Gd1 O6 Ra2 W1 in P6̄m2 by r2SCAN+U (remark: the magnetic order is undecided) => maximum on-site magnetic moment 6.83 μB, magnetization 0.19 T, energy by which FM order is favored over the best competing order -2 meV per magnetic atom
Al2 O4 V1 in P4₁22 by r²SCAN => maximum on-site magnetic moment 2.04 μB, magnetization 0.00 T, energy by which FM order is favored over the best competing order -314 meV per magnetic atom
F2 Np1 O1 in P6₃/mmc by r2SCAN+rVV10 => maximum on-site magnetic moment 2.62 μB, magnetization 0.00 T, energy by which FM order is favored over the best competing order -15 meV per magnetic atom
Cd1 F24 Mn7 Ni4 in P312 by r2SCAN+U => maximum on-site magnetic moment 4.26 μB, magnetization 0.70 T, energy by which FM order is favored over the best competing order -24 meV per magnetic atom
F6 K2 Na1 Ti1 in Fm3̄m by r²SCAN (remark: the magnetic order is undecided) => maximum on-site magnetic moment 0.70 μB, magnetization 0.08 T, energy by which FM order is favored over the best competing order 0.0 meV per magnetic atom
Hf1 Mn1 Ni2 in Fm3̄m by r²SCAN => maximum on-site magnetic moment 3.94 μB, magnetization 1.01 T, abs(P(E_F)) 13 %, energy by which FM order is favored over the best competing order 21 meV per magnetic atom
Au1 K1 Sb1 in P6₃/mmc by r2SCAN+rVV10 => maximum on-site magnetic moment 0.08 μB, magnetization 0.03 T, abs(P(E_F)) 32 %, energy by which FM order is favored over the best competing order 12 meV per magnetic atom
Cr1 Li3 S2 in F4̄3m by r²SCAN => maximum on-site magnetic moment 3.73 μB, magnetization 0.00 T, energy by which FM order is favored over the best competing order -190 meV per magnetic atom
Co2 Fe1 Ga1 in Fm3̄m by r²SCAN => maximum on-site magnetic moment 2.95 μB, magnetization 1.32 T, abs(P(E_F)) 6 %; vs expt.: saturation moment per atom 1.29 μB (at 4.2 or 5 K)
GdNiZn in Pnma by GGA-PBE => maximum on-site magnetic moment 6.96 μB, magnetization 0.00 T, abs(P(E_F)) 0.0 %, energy by which FM order is favored over the best competing order -5 meV per magnetic atom
KPbFe2O3F3 in Pmc21 by r2SCAN+U => maximum on-site magnetic moment 3.81 μB, magnetization 0.00 T, energy by which FM order is favored over the best competing order -263 meV per magnetic atom
orthorhombic YCrO₃ by GGA-PBE => maximum on-site magnetic moment 2.25 μB, magnetization 0.00 T, energy by which FM order is favored over the best competing order -42 meV per magnetic atom; vs expt.: ordered moment 2.96 μB (for Cr, 4.2 K)
Ni9 O10 in P3̄m1 by r2SCAN+U => maximum on-site magnetic moment 1.66 μB, magnetization 0.00 T, energy by which FM order is favored over the best competing order -98 meV per magnetic atom
Co19 O20 in P1̄ by r2SCAN+U => maximum on-site magnetic moment 2.93 μB, magnetization 0.00 T, energy by which FM order is favored over the best competing order -78.3 meV per magnetic atom
LiMn2Ge in Fm-3m by r²SCAN => maximum on-site magnetic moment 3.69 μB, magnetization 0.00 T, abs(P(E_F)) 0.0 %, energy by which FM order is favored over the best competing order -113.2 meV per magnetic atom
Bi1 Fe1 Mn1 O6 Sr1 in R3 by r2SCAN+U => maximum on-site magnetic moment 3.88 μB, magnetization 0.79 T, energy by which FM order is favored over the best competing order 7 meV per magnetic atom
Mn2CoPd4 in P2/m by r²SCAN (remark: the magnetic order is undecided) => maximum on-site magnetic moment 4.13 μB, magnetization 1.01 T, abs(P(E_F)) 34 %, energy by which FM order is favored over the best competing order -30 meV per magnetic atom
Cl2 F5 Fe2 Rb1 in P4/mbm by r2SCAN+rVV10 => maximum on-site magnetic moment 3.93 μB, magnetization 0.00 T, energy by which FM order is favored over the best competing order -178 meV per magnetic atom
Li5Fe3O8 in P1 by r2SCAN+U => maximum on-site magnetic moment 3.87 μB, magnetization 0.25 T, energy by which FM order is favored over the best competing order -63 meV per magnetic atom
CrBr2F2 in Cmmm by r2SCAN+rVV10 => maximum on-site magnetic moment 2.39 μB, magnetization 0.00 T, energy by which FM order is favored over the best competing order -14 meV per magnetic atom
Eu1 Li1 Sb1 in P6₃/mmc by r²SCAN => maximum on-site magnetic moment 6.94 μB, magnetization 1.01 T, abs(P(E_F)) 100 %, energy by which FM order is favored over the best competing order 5 meV per magnetic atom
GdHfIr2 in Fm-3m by r²SCAN => maximum on-site magnetic moment 7.04 μB, magnetization 1.07 T, abs(P(E_F)) 22 %, energy by which FM order is favored over the best competing order 9 meV per magnetic atom
Cs1 F6 V2 in Imma by r2SCAN+U => maximum on-site magnetic moment 2.02 μB, magnetization 0.40 T, abs(P(E_F)) 100 %, energy by which FM order is favored over the best competing order 12 meV per magnetic atom
Fe1 Li1 O3 in R3c by r2SCAN+U => maximum on-site magnetic moment 2.71 μB, magnetization 0.80 T, energy by which FM order is favored over the best competing order 15 meV per magnetic atom
LiVF3 in R-3 by HSE => maximum on-site magnetic moment 2.25 μB, magnetization 0.00 T, energy by which FM order is favored over the best competing order -90 meV per magnetic atom
Sc2V5O8 in P2 by r2SCAN+U (remark: the magnetic order is undecided) => maximum on-site magnetic moment 2.16 μB, magnetization 0.00 T, energy by which FM order is favored over the best competing order -245.5 meV per magnetic atom
K1 Mn1 O2 in Cmc2₁ by r2SCAN+U+rVV10 => maximum on-site magnetic moment 3.33 μB, magnetization 0.00 T, energy by which FM order is favored over the best competing order -42 meV per magnetic atom
F3 Mn1 Na1 in R3 by r²SCAN => maximum on-site magnetic moment 4.20 μB, energy by which FM order is favored over the best competing order -8.1 meV per magnetic atom
Al3 As1 Re6 in P4/nmm by r²SCAN => maximum on-site magnetic moment 0.32 μB, magnetization 0.00 T, abs(P(E_F)) 0.0 %, energy by which FM order is favored over the best competing order -1 meV per magnetic atom
Cs1 Fe1 O4 Ti1 in F4̄3m by r2SCAN+U+rVV10 => maximum on-site magnetic moment 3.78 μB, magnetization 0.00 T, energy by which FM order is favored over the best competing order -8 meV per magnetic atom
Cs1 F5 Re1 in C2/m by r²SCAN => maximum on-site magnetic moment 1.41 μB, magnetization 0.00 T, energy by which FM order is favored over the best competing order -62 meV per magnetic atom
As2 Cs1 Fe1 Zn1 in P4/nmm by r²SCAN => maximum on-site magnetic moment 2.91 μB, magnetization 0.00 T, abs(P(E_F)) 0.0 %, energy by which FM order is favored over the best competing order -381 meV per magnetic atom